{"formula": "BCl3 on the GaN(0001) surface with three F atoms per four top-layer Ga", "case": "molecular adsorbate, areal density 0.95 nm⁻²", "xc": "RPBE-D3//r2SCAN+rVV10", "remark": "not checked against measurements; the slab has an unscreened polarization field; a bond of the surface opens", "adsorption energy (negative if bound) [eV]": -1.28}
{"formula": "baddeleyite-type hafnium(IV) oxide", "case": "Ca_{Hf}-Ta_{Hf}, defect charge of -1", "xc": "r²SCAN", "Bader charge of O (mean over 2 atoms 3.2 Å from the defect's centre) [e]": -1.35, "Bader charge of O (one atom 3.4 Å from the defect's centre) [e]": -1.34, "Bader charge of O (one atom 3.5 Å from the defect's centre) [e]": -1.34, "Bader charge of Hf (one atom 3.6 Å from the defect's centre) [e]": 2.62, "Bader charge of O (one atom 3.8 Å from the defect's centre) [e]": -1.34, "Bader charge of O (one atom 3.9 Å from the defect's centre) [e]": -1.35}
{"formula": "diamond cubic elemental silicon", "case": "Ga_{Si}-Se_{Si}, spin-polarized, total moment 0 μB at charge state +1 and 1 μB at charge state 0", "xc": "HSE06", "remark": "such barriers missed their lab check, and real ones can be far lower", "Marcus capture barrier (electron capture at charge +1) [eV]": 0.13}
{"formula": "otherwise H-terminated 4H-SiC(000-1)", "case": "reaction F* + H* → HF(g) (recombinative desorption) at two neighbouring top atoms (C-F and C-H), cell area 0.98 nm²", "xc": "transition-state theory on HSE06-D3(BJ)//r2SCAN+rVV10", "remark": "r2SCAN+rVV10 missed its lab check on barriers; a spin crossing wasn't calculated; its electronic state is in doubt", "log10 of the rate constant of crossing the barrier in s⁻¹ (1100 °C)": 3.2, "log10 of the rate constant of crossing the barrier in s⁻¹ (1350 °C)": 5.0, "log10 of the rate constant of crossing the barrier in s⁻¹ (1600 °C)": 6.4}
{"formula": "MFM capacitor at V = 0 (film: Pca21 Hf0.5Zr0.5O2 (111), both electrodes: Ru (0001))", "case": "6 cation planes thick, ordered alloy, hcp Ru strained to fit the film, abrupt single-domain model, polarization counted from cubic fluorite, with In in place of all the outermost cations and 1/2 O removed for each outermost cation at its top interface, polarized away from the top interface, at the interface that the polarization points away from", "xc": "r2SCAN+rVV10", "remark": "not checked against measurements; the film reconstructed here", "distance from the film's outermost cations to the electrode's first plane [Å]": 2.75, "buckling of the electrode's first plane [Å]": 0.14, "Bader charge of the nearer half of the electrode [e/nm²]": 2.30, "mean Bader charge of the film's outermost O [e]": -1.04, "greatest height of the film's O beyond its outermost cations [Å]": 1.62}
{"formula": "(Nd, Al) co-substituted perovskite CaTiO3 (1 Nd on Ca sites and 1 Al on Ti sites per 8 formula units)", "case": "single SQS, zero stress, space group P1, pseudocubic axes with a ≤ b ≤ c", "xc": "PBEsol", "remark": "the same calculation in PBEsol on the r2SCAN+rVV10 structure missed its lab check", "optical permittivity along a": 5.91, "optical permittivity along b": 5.95, "optical permittivity along c": 5.86}
{"formula": "amorphous Si3N4 with 4.3 NH2 and 4.3 NH per nm²", "case": "etch step (*N)2(*NH)SiF + HF(g) → (*N)(*NH)SiF2 + *NH (HF breaking the Si-N back bond (to *N), with a neighbouring group of the surface as the proton's relay), at the Si that starts bonded to F at 1.61, N at 1.70, N at 1.78 and N at 1.82 Å, whose 1.82 Å bond breaks, 1.16 nm² cell", "xc": "transition-state theory on HSE06-D3(BJ)//r2SCAN+rVV10", "remark": "r2SCAN+rVV10 missed its lab check on barriers; its edge-sharing tetrahedra may be unusually reactive; one patch of a glass that a learned potential made; one site of one small amorphous model; the surface is metastable, as it has a lower form", "log10 of the rate of crossing the barrier in s⁻¹ (from the gas at 1 Torr, per free site, 25 °C)": -5.1, "log10 of the rate of crossing the barrier in s⁻¹ (from the gas at 1 Torr, per free site, 250 °C)": -2.1, "log10 of the rate of crossing the barrier in s⁻¹ (from the gas at 1 Torr, per free site, 600 °C)": -0.6, "log10 of the rate constant of crossing the barrier in s⁻¹ (from an intermediate, 25 °C)": -2.9, "log10 of the rate constant of crossing the barrier in s⁻¹ (from an intermediate, 250 °C)": 4.0, "log10 of the rate constant of crossing the barrier in s⁻¹ (from an intermediate, 600 °C)": 7.8}
{"formula": "hydroxylated α-Al2O3(0001) slab carrying 15.3 bridging OH groups per square nanometre", "case": "reaction O-H* + Al2Me6 → O-Al2Me5* + CH4 (first ligand exchange), cell area 1.37 nm²", "xc": "r2SCAN+rVV10", "remark": "a bond of the adsorbed molecule has already changed; that state lies past the path's highest saddle", "zero-point correction to the adsorption energy before reaction [eV]": 0.00}
{"formula": "C", "sg": "Fd-3m", "case": "interstitial N at the Lomer edge dislocation, Burgers vector 1/2⟨110⟩, line along ⟨110⟩, glide plane (001), core structure: 5/7 ring, one defect per 10.1 Å of line", "xc": "r²SCAN", "remark": "not checked against measurements; the crystal between the cell's cores is strongly sheared", "transition level above the bulk valence band (0/-1, at the core) [eV]": 1.60, "transition level above the bulk valence band (+1/0, in the bulk) [eV]": 0.21, "transition level above the bulk valence band (0/-1, in the bulk) [eV]": 3.47}
{"formula": "SiO2(101) (α-cristobalite, 4.9 single silanols/nm²)", "case": "reaction O-B(OEt)2* + H2O → O-B(OH)(OEt)* + EtOH (co-reactant's ligand exchange; following O-H* + B(OEt)3 → O-B(OEt)2* + EtOH; the grafted B is bonded to one O of the surface), cell area 1.63 nm²", "xc": "r2SCAN+rVV10", "remark": "this method missed its lab check on barriers", "activation barrier (from the adsorbed state) [eV]": 0.72, "transition-state energy (relative to the separated reactants) [eV]": -0.02, "reverse barrier (from the adsorbed products) [eV]": 0.58, "overall barrier (largest rise from any state to a later one, desorption included) [eV]": 1.05}
{"formula": "Ni3Si", "sg": "Pm-3m", "case": "Re on Si's site, rich limits set by the pure elements or spontaneous vacancies, ignoring other compounds", "xc": "optB86b-vdW on r2SCAN geometries", "remark": "not checked against measurements", "solution energy (Ni-rich, Re from bulk Re) [eV]": 0.38, "solution energy (Si-rich, Re from bulk Re) [eV]": 2.19}
{"formula": "gas-phase ligand-exchange reaction SiH2ClCH3 + Al(CH3)3 → SiH2(CH3)2 + Al(CH3)2Cl", "xc": "transition-state theory with Eckart tunneling on r2SCAN-D4//ωB97X-D3(BJ)", "remark": "not checked against measurements", "log10 of the rate constant in cm³ molecule⁻¹ s⁻¹ (100 °C, high-pressure limit)": -25.4, "log10 of the rate constant in cm³ molecule⁻¹ s⁻¹ (200 °C, high-pressure limit)": -23.2, "log10 of the rate constant in cm³ molecule⁻¹ s⁻¹ (300 °C, high-pressure limit)": -21.8, "log10 of the rate constant in cm³ molecule⁻¹ s⁻¹ (400 °C, high-pressure limit)": -20.7}
{"formula": "Pca2_1 Hf0.5Zr0.5O2(001) ferroelectric capacitor with Si-terminated CoSi2(001) electrodes under short-circuit boundary conditions", "case": "8 cation planes thick, ordered alloy, fluorite-type CoSi2 strained to fit the film, abrupt single-domain model, polarization counted from cubic fluorite, with 1/2 O added and 1/2 H added for each outermost cation at its top interface, polarized away from the top interface", "xc": "PBEsol on r2SCAN+rVV10 geometries", "remark": "not checked against measurements; the electrode is strained by up to 5.1%; an electrode reconstructed", "out-of-plane electric field in the film (negative if it opposes the polarization) [MV/cm]": -3.9}
{"formula": "O-deficient site (V_O) with 2 H added, close to the a-La2O3/a-SiO2 interface", "case": "0.5 Å from interface 1 on the amorphous La2O3 side", "xc": "HISS", "remark": "one site in one model; a metastable level in HSE06; its depth differs with its charge; the same calculation in HSE06 missed its lab check", "transition level above valence band of amorphous La2O3 (+1/0) [eV]": 2.78}
{"formula": "IrO2", "sg": "P42/mnm", "case": "dissolved Ge, rich limits set by the pure elements or spontaneous vacancies, ignoring other compounds", "xc": "optB86b-vdW on r2SCAN geometries", "remark": "the same calculation in r2SCAN missed its lab check", "equilibrium activation energy of diffusion by Ir vacancies, from its most stable site (Ir-rich) [eV]": 7.63, "equilibrium activation energy of diffusion by Ir vacancies, from its most stable site (O-rich) [eV]": 4.79}
{"formula": "amorphous In-Ga-Zn oxide (In:Ga:Zn = 2:3:1)", "case": "O atom (bonded to 1 In and 2 Ga; 3.47 Å from the defect) at interstitial H (charge -1; as a hydroxyl; nearest metals Ga at 2.6 Å, Ga at 2.6 Å, Ga at 2.8 Å, Ga at 3.4 Å and Zn at 3.4 Å)", "xc": "r²SCAN", "remark": "not checked against measurements; a learned potential made the glass; it may ionize in a larger cell; metals trap two of the electrons, and in HSE06 such forms are almost never as stable as charge +1; without the cell's charged background, about 0.2 eV higher per unit of positive charge; with the core hole its sign may differ", "initial-state O 1s binding-energy shift (relative to its element's mean in the defect-free film) [eV]": 0.15, "initial-state O 1s binding-energy shift (relative to the same atom without the defect) [eV]": -0.02}